Calculated properties

Within r2SCAN+rVV10, orthorhombic Ba₂CuGeSi₂ (space group No. 69) is found to have a total magnetic moment per atom of 0.00 μB/atom.
Within r²SCAN, monoclinic ZrTi₅N₄ (space group No. 12) is found to have a total magnetic moment per atom of 0.00 μB/atom.